compound & space group & method & result \\
\hline
La3Ir2Cu2Si4 & Immm & r2SCAN & states at the Fermi level per eV per atom of its element (La 5d) 1.06; states at the Fermi level per eV per atom of its element (La 4f) 0.081; states at the Fermi level per eV per atom of its element (Ir 5d) 0.27; states at the Fermi level per eV per atom of its element (Cu 3d) 0.12; states at the Fermi level per eV per atom of its element (Si 3p) 0.27 \\
P1 Sb1 Y3 & Pnma & r2SCAN+rVV10 & states at the Fermi level per eV per atom of its element (Y 4d) 0.78; states at the Fermi level per eV per atom of its element (Sb 5s) 0.008; states at the Fermi level per eV per atom of its element (Sb 5p) 0.046; states at the Fermi level per eV per atom of its element (P 3p) 0.061 \\
Ba2 Cr1 S3 & Pnma & r2SCAN+rVV10 & states at the Fermi level per eV per atom of its element (Ba 5d) 0.094; states at the Fermi level per eV per atom of its element (Cr 3d) 1.38; states at the Fermi level per eV per atom of its element (S 3p) 0.25 \\
Ag1 Ba1 Ge1 Sr1 & F$\bar{4}$3m & r2SCAN & states at the Fermi level per eV per atom of its element (Ba 5d) 0.47; states at the Fermi level per eV per atom of its element (Sr 4d) 0.48; states at the Fermi level per eV per atom of its element (Ag 4d) 0.048; states at the Fermi level per eV per atom of its element (Ge 4s) 0.017; states at the Fermi level per eV per atom of its element (Ge 4p) 1.51 \\